With r2SCAN on HSE06 geometries, we obtain for Ni substituting for La in A-lanthanum(III) oxide (charge -1, spin 1, about C3v symmetry, nucleus: La with 7 O at 2.35 to 2.82 Å, 5.38 Å from the atom with the most spin) a Voronoi spin population of the atom of 0.002 electrons.

With PBEsol on HSE06 geometries, we obtain for Mg substituting for Si neighboring Ti substituting for Si in β-silicon nitride (charge -1, spin 1/2, about C1 symmetry, nucleus: Si with 4 N at 1.72 to 1.74 Å, 1.74 Å from the atom with the most spin, the higher in isotropic coupling's size of 2 such) a Voronoi spin population of the atom of 0.003 electrons.

With r2SCAN on HSE06 geometries, we obtain for Sn substituting for Hf neighboring a Cu interstitial in monoclinic hafnium dioxide in P2_1/c, #14 (charge +2, spin 1/2, about C1 symmetry, nucleus: Hf with 7 O at 2.05 to 2.21 Å, 2.96 Å from the atom with the most spin) a Voronoi spin population of the atom of -0.003 electrons.

Calculations on F substituting for O neighboring Ti substituting for Hf in HZO in Pc, #7 (polar orthorhombic phase, Hf and Zr in alternate (001) planes, charge 0, spin 1/2, on the O site with 2 Hf and 1 Zr at a mean 2.11 Å, about C1 symmetry, nucleus: Ti with 6 O at 2.02 to 2.43 Å and 1 F at 2.15 Å, part of the defect and with the most spin) with DD-PBE0 on HSE06 geometries yield a Voronoi spin population of the atom of 0.901 electrons.

With HSE06, we obtain for Ga substituting for Si neighboring a H interstitial in 4H-silicon carbide (4H polytype, charge -1, spin 1/2, on the quasi-cubic site of Si, about Cs symmetry, nucleus: Si with 4 C at 1.88 to 1.89 Å, 3.97 Å from the atom with the most spin) (remark: this charge is never the stable one) a Voronoi spin population of the atom of 0.016 electrons, a spin-up minus spin-down s occupation in the atom's PAW sphere of 0.003 electrons, a p-orbital spin population in the atom's PAW sphere of 0.009 electrons and an integrated d spin density inside the atomic PAW sphere of 0.001 electrons.

Calculations on a B-on-N antisite defect neighboring a N-on-B antisite defect in h-boron nitride (at the measured lattice, charge +1, spin 1/2, about Cs symmetry, nucleus: N with 1 N at 1.34 Å and 2 B at 1.45 to 1.54 Å, with the most spin) with r2SCAN on HSE06 geometries yield a Voronoi spin population of the atom of 0.319 electrons.

Calculations on B on Si's site next to P on Si's site in Si2N2O in Cmc21 (charge -1, spin 1/2, about C1 symmetry, nucleus: Si with 1 O at 1.63 Å and 3 N at 1.71 to 1.73 Å, 4.65 Å from the atom with the most spin) with PBEsol on HSE06 geometries (remark: this charge is never the stable one) yield a Voronoi spin population of the atom of 0.010 electrons.

Calculations on a Zn interstitial in zinc-blende SiGe in F-43m, #216 (an ordered alloy, charge +1, spin 1/2, about Td symmetry, nucleus: Ge with 4 Si at 2.40 Å, 4.81 Å from the atom with the most spin, mean of 4 alike) with DD-PBE0 on HSE06 geometries yield a Voronoi spin population of the atom of 0.001 electrons.

Calculations on Mn substituting for Hf in hafnon (hafnium orthosilicate) (charge 0, spin 3/2, about C2v symmetry, nucleus: Mn with 6 O at 1.91 to 2.11 Å, part of the defect and with the most spin) with HSE06 yield a Voronoi spin population of the atom of 3.144 electrons, a spin-up minus spin-down s occupation in the atom's PAW sphere of 0.018 electrons, a p-orbital spin population in the atom's PAW sphere of 0.029 electrons and an integrated d spin density inside the atomic PAW sphere of 3.090 electrons.

Calculations on O substituting for P neighboring a Ga vacancy in zinc-blende gallium(III) phosphide (charge 0, spin 1, about C3v symmetry, nucleus: P with 4 Ga at 2.36 to 2.37 Å, 3.91 Å from the atom with the most spin, mean of 3 alike) with PBEsol on HSE06 geometries yield a Voronoi spin population of the atom of 0.036 electrons.

Calculations on C substituting for O neighboring Cl substituting for O in baddeleyite (zirconium oxide) (charge 0, spin 1/2, on the O site with 4 Zr at a mean 2.21 Å and the O site with 3 Zr at a mean 2.09 Å, about C1 symmetry, nucleus: Zr with 6 O at 2.03 to 2.22 Å and 1 Cl at 2.44 Å, 4.71 Å from the atom with the most spin) with HSE06 (remark: this charge is never the stable one) yield a Voronoi spin population of the atom of 0.012 electrons, a spin-up minus spin-down s occupation in the atom's PAW sphere of 0.003 electrons, a p-orbital spin population in the atom's PAW sphere of 0.001 electrons and an integrated d spin density inside the atomic PAW sphere of 0.005 electrons.

With r2SCAN on HSE06 geometries, we obtain for Sn on Si's site next to Zr on Si's site in α-quartz SiO2 in P3221 (charge +1, spin 1/2, about C1 symmetry, nucleus: Si with 4 O at 1.60 to 1.61 Å, 3.38 Å from the atom with the most spin) a Voronoi spin population of the atom of 0.000 electrons.

Calculations on substitutional Al neighboring substitutional Sn in carbon in Fd-3m, #227 (charge 0, spin 1/2, about Cs symmetry, nucleus: C with 4 C at 1.52 to 1.55 Å, 4.19 Å from the atom with the most spin) with r2SCAN on HSE06 geometries yield a Voronoi spin population of the atom of 0.010 electrons.

Calculations on N substituting for O neighboring a H interstitial in C-type yttrium(III) oxide (charge -1, spin 1/2, about C1 symmetry, nucleus: Y with 6 O at 2.27 to 2.35 Å, 3.76 Å from the atom with the most spin) with PBEsol on HSE06 geometries (remark: this charge is never the stable one) yield a Voronoi spin population of the atom of 0.131 electrons.

Calculations on C on O's site next to C on O's site in α-Al2O3 in R-3c (charge 0, spin 1, about C1 symmetry, nucleus: C with 1 C at 1.43 Å and 3 Al at 1.94 to 2.06 Å, part of the defect and with the most spin) with r2SCAN on HSE06 geometries yield a Voronoi spin population of the atom of 0.701 electrons.

Calculations on Si on Al's site next to Y on Al's site in wurtzite AlN in P63mc (charge 0, spin 1/2, about C1 symmetry, nucleus: Y with 5 N at 2.15 to 2.92 Å, part of the defect, 2.96 Å from the atom with the most spin) with PBEsol on HSE06 geometries yield a Voronoi spin population of the atom of 0.154 electrons.

Calculations on substitutional In neighboring a Cr interstitial in diamond cubic silicon in Fd-3m, #227 (charge +1, spin 2, about Cs symmetry, nucleus: Si with 4 Si at 2.33 to 2.41 Å and 1 Cr at 2.56 Å, 2.56 Å from the atom with the most spin) with PBEsol on HSE06 geometries yield a Voronoi spin population of the atom of 0.083 electrons.

Calculations on Si substituting for P in zinc-blende indium(III) phosphide in F-43m, #216 (charge 0, spin 1/2, about Cs symmetry, nucleus: In with 4 P at 2.56 to 2.57 Å, 6.47 Å from the atom with the most spin, mean of 2 alike) with PBEsol on HSE06 geometries (remark: sensitive to the k-mesh) yield a Voronoi spin population of the atom of 0.007 electrons.

Calculations on Be substituting for Ga neighboring In substituting for Ga in monoclinic gallia (charge +1, spin 1, on the Ga site with 4 O at a mean 1.84 Å and the Ga site with 6 O at a mean 2.00 Å, about C1 symmetry, nucleus: Ga with 4 O at 1.82 to 1.93 Å, 3.2 Å from the atom with the most spin) with DD-PBE0 on HSE06 geometries yield a Voronoi spin population of the atom of -0.007 electrons.

With PBEsol on HSE06 geometries, we obtain for a vanadium interstitial in diamond-cubic germanium in Fd-3m, #227 (at the measured lattice, charge +2, spin 3/2, about Td symmetry, nucleus: Ge with 4 Ge at 2.44 to 2.45 Å, 6.19 Å from the atom with the most spin, mean of 12 alike) a Voronoi spin population of the atom of 0.004 electrons.

Calculations on Ni substituting for Ti in anatase titania (charge +1, spin 1/2, about Cs symmetry, nucleus: Ti with 6 O at 1.87 to 2.39 Å, 2.39 Å from the atom with the most spin) with r2SCAN on HSE06 geometries (remark: a lower, rearranged state exists) yield a Voronoi spin population of the atom of -0.008 electrons.

Calculations on Cr substituting for Ge in rutile germanium oxide (charge +1, spin 1/2, about D2h symmetry, nucleus: Cr with 6 O at 1.84 to 1.88 Å, part of the defect and with the most spin) with r2SCAN on HSE06 geometries yield a Voronoi spin population of the atom of 1.251 electrons.